DFT results

amorphous Ga-Zn oxide (Ga:Zn = 1:5), O atom (bonded to 4 Zn; 2.85 Å from the defect) at interstitial H (charge +1; as a hydroxyl; nearest metals Ga at 2.3 Å, Zn at 2.6 Å, Ga at 2.7 Å, Zn at 2.9 Å and Zn at 3.1 Å)
functional: HSE06 on r2SCAN geometries
remark: such values missed their lab check; a learned potential made the glass; the sign means little, as η is near 1
¹⁷O quadrupole coupling constant (C_Q): 1.85 MHz

HBr* → Br* + H* on Br-precovered Mo(110) (6.2 Br atoms/nm²), slab area 1.12 × 10⁻¹⁴ cm² per cell
functional: rev-vdW-DF2
remark: this method missed its lab check on clean surfaces' barriers; the saddle is mainly another motion than the bond's breaking
E_TS − E_IS, with the adsorbed reactant as initial state: 0.06 eV
E_TS − E(separately adsorbed products): 2.28 eV

amorphous In-Ga-Zn oxide (In:Ga:Zn = 3:1:2), O atom (bonded to 4 In at 2.15 to 2.30 Å), defect-free, quenched sample 4
functional: LAK on r2SCAN geometries
remark: such values missed their lab check; a learned potential made the glass
¹⁷O quadrupole coupling constant (C_Q): -1.56 MHz

gas-phase dissociation SiH(NMe2)⁺ → SiH + NMe2⁺
functional: ωB97M-V//ωB97X-D3(BJ)
remark: not checked against measurements; a ground state's spin is unsure; the ion is taken intact, though it has a lower isomer
reaction energy for dissociation at 0 K: 4.82 eV